First-principles data

Ti2PtPdSi2 (Pmn21), +2% biaxial strain in the (100) plane by r²SCAN -> computed band gap 0.00 eV